DFT results

According to DFT-r2SCAN, cubic Zn4Cu3Pd [Im-3m, #229] has a K of 141 GPa, a modulus of rigidity (G) of 36 GPa and a Young modulus of 99 GPa.